Crystal; Symmetry; System; Functional; Result
1T-NbS2; No. 164; substitutional Pt impurity at the Nb site (Pt_{Nb}), 1 out of 9; DFT-LDA; density of states within about 0.4 eV of the Fermi level 0.498 states/eV per atom
TaVPd6; No. 123; substitutional Zr impurity at the Ta site (Zr_{Ta}), 1 out of 4; DFT (PBEsol); "density of states within about 0.4 eV of the Fermi level 0.701 states/eV per atom; net spin moment of the cell 8.012 μB; largest spin moment on one atom 1.921 μB"